Computed values

PBEsol predicts that WTi₃O₈ [No. 3] has a net magnetic moment of 0.15 μB per atom.
PBEsol gives a neutral vacant Ni site (3-fold site) in Ni₂Ti₂HfSi₃ [No. 6] (32-atom cell) a density of states within about 0.4 eV of the Fermi level of 0.832 states/eV per atom.
r2SCAN predicts that a neutral vacant Ta site in AlTa [No. 194] (36-atom cell) has a density of states within about 0.4 eV of the Fermi level of 0.541 states/eV per atom.
HISS predicts that the (101̄1) surface of Sn₄AgCo₂ [No. 166] (10.7 Å film) (remark: doubtful: it includes the strain energy of another functional's geometry) has a surface energy of 1.07 J/m².
LDA predicts that the (001) surface of GaCsSe₂ [No. 15] (11.3 Å film) has an electron affinity of 2.83 eV.
HISS predicts that the (110) surface of GaRh₂Mn [No. 225] (10.6 Å film) (remark: doubtful: it includes the strain energy of another functional's geometry) has a surface energy of 1.92 J/m².
r2SCAN gives a sheet of Ta4WSe10 a work function of 5.40 eV.
BEEF-vdW predicts that the (110) surface of CaBi2O4 [Fdd2] (8.2 Å film) has an ionization potential of 4.22 eV.
PBEsol+DMFT gives the (11-20) surface of Rh2CoAl [P3m1] (8.0 Å film) a largest lasting moment of a d shell in the paramagnet of 1.234 μB, a largest instantaneous moment of a d shell of 1.730 μB and a mass enhancement of the quasiparticles of 2.150.
AM05 predicts that Sb replacing Te in Mg₂SiTe₄ [No. 121] (1 in 20) has a net spin moment of the cell of 0.999 μB and a largest spin moment on one atom of 0.290 μB.
revM11 predicts that GaI₂ [No. 5] has a computed widest gap near the Fermi level of 8.222 eV and a computed gap between filled and empty levels of 8.222 eV.
HSE06 gives InAlSb₂ [No. 38] a computed band gap of 0.00 eV.
r2SCAN predicts that the (100) surface of BiNi [No. 63] (3.7 Å film) has a work function of 4.34 eV.
PBEsol gives the (110) surface of SnVO₄ [No. 109] (13.9 Å film) (remark: doubtful) a work function of 5.65 eV.
r2SCAN gives the (010) surface of Cd₂MgSSe₂ [No. 36] (10.9 Å film) an electron affinity of 4.01 eV.
PBEsol predicts that HgCd₃SeTe₃ [No. 8] has a bulk modulus of 43 GPa.